SevenNet-0 (machine-learned potential) predicts that Pd6Pt2In (#71) has an incompressibility of 169 GPa.
PBEsol predicts that B2CS (I-42d) has an incompressibility of 222 GPa.
r2SCAN gives Ga2BN2P (Imm2) an incompressibility of 180 GPa.
SevenNet-l3i5 (machine-learned potential) gives SnGe3STe3 (#6) an incompressibility of 29 GPa.
PBEsol gives ScTeSe (#63) an incompressibility of 46 GPa.
PET-MAD-S 1.6 (machine-learned potential) gives CaSc2Pd2 (P4/mbm) an incompressibility of 66 GPa.
PBEsol gives Mg4ScSe5 (#139) an incompressibility of 67 GPa.
PBEsol gives CoPdAs6 (#12) an incompressibility of 115 GPa.
PET-OMAD-S (machine-learned potential) predicts that TiMo2SiC4 (#156) (remark: doubtful: it relaxed to a cell whose proportions differ from the given one's by over 8%) has an incompressibility of 207 GPa.
PBEsol predicts that MnHfF6 (#148) has an incompressibility of 14 GPa.
r2SCAN predicts that Ta2WMn (#123) has an incompressibility of 252 GPa.
r2SCAN predicts that Ca4ZnCu5Al2 (#38) has an incompressibility of 65 GPa.
PET-OMat-S (machine-learned potential) gives MgHgZnTe3 (#44) an incompressibility of 36 GPa.
PET-MAD-S 1.6 (machine-learned potential) gives Ta5Au (#65) an incompressibility of 170 GPa.
SevenNet-l3i5 (machine-learned potential) predicts that Fe5Co3Pt2 (#123) has an incompressibility of 109 GPa.
MACE-MPA-0 (machine-learned potential) predicts that Ta5Pt (#12) has an incompressibility of 237 GPa.
PET-MAD-S 1.6 (machine-learned potential) predicts that PtSbAs (#198) has an incompressibility of 112 GPa.
r2SCAN predicts that HfTiTa2Ge2 (#107) has an incompressibility of 162 GPa.
PET-OMAD-S (machine-learned potential) gives Hf6Ti6Al3In (#42) an incompressibility of 106 GPa.
PBEsol predicts that Ru5Sn7 (#107) has an incompressibility of 146 GPa.
SevenNet-l3i5 (machine-learned potential) predicts that In3Al6BC2 (C2/m) has an incompressibility of 61 GPa.
PBEsol predicts that RuPtNi2 (P4/mmm) has an incompressibility of 275 GPa.
PBEsol predicts that FeNi3P2 (#15) (remark: doubtful: it relaxed to a cell whose proportions differ from the given one's by over 8%) has an incompressibility of 215 GPa.
HSE06 gives Sc2AlN3 (C2/m) an incompressibility of 230 GPa.
PET-MAD-S 1.6 (machine-learned potential) gives PtPdSi2 (#11) an incompressibility of 157 GPa.
r2SCAN gives YLuSi2 (#6) an incompressibility of 97 GPa.
PET-MAD-S 1.6 (machine-learned potential) predicts that TiNb3C2As2 (#156) has an incompressibility of 180 GPa.
PBEsol predicts that Zr3Zn2O (#213) has an incompressibility of 141 GPa.
PBEsol predicts that Lu2S2Te (#71) (remark: doubtful: it relaxed to a cell whose proportions differ from the given one's by over 8%) has an incompressibility of 51 GPa.
PBEsol0+SOC gives RbTlIn2Cl4 (#10) an incompressibility of 21 GPa.
PBEsol predicts that Cr4AlGeC2 (P-6m2) has an incompressibility of 208 GPa.
PET-OMat-S (machine-learned potential) predicts that Nb5VCr2 (#5) has an incompressibility of 182 GPa.